a-SiO2 (4.1 OH/nm²), O atom (in C4H11O2Si; bonded to C and Si) of the adsorbed product of the step O-Si(nPr)(OMe)2* + H2O → O-Si(nPr)(OH)(OMe)* + MeOH (earlier: Si(nPr)(OMe)3 binds at O-H and loses OMe as MeOH), surface coverage 0.69 nm⁻²; HSE06 ΔSCF on r2SCAN+rVV10 geometries (remark: its lab check passed, but had no case like this; one small patch, and a learned potential made the glass; the surface is metastable, as it has a lower form; the product may have lower forms); O 1s XPS binding energy referred to the vacuum level of the surface before adsorption and calibrated to a single measured peak: 537.79 eV; O 1s CLS relative to the substrate component: -0.38 eV